| compound | symmetry | system | theory | remark | Hirshfeld moment on the Si atom at the dislocation core [μB] |
|---|---|---|---|---|---|
| iron | Im-3m | Si solute substituting for Fe at the screw dislocation with Burgers vector 1/2⟨111⟩, b = 1/2⟨111⟩, line direction ⟨111⟩, defect spacing of 7.4 Å along the line | RPBE | functionals differ widely in iron | 0.09 |